DFT results

amorphous SiO$_{2}$ surface model (OH coverage = 4.1 nm⁻²), band of the antisymmetric Si-O stretch of O bonded to two Si (one mode per cell) at the reacting site before the step O-H* + O-Si(nPr)Cl2* → (O)2Si(nPr)Cl* + HCl (earlier: Si(nPr)Cl3 binds at O-H and loses Cl as HCl), 1.5 nm² supercell | r²SCAN+rVV10 (remark: such values missed their lab check in r2SCAN+rVV10; one small patch, and a learned potential made the glass) | harmonic wavenumber 1113 cm-1 | harmonic wavenumber with D in place of H 1111 cm-1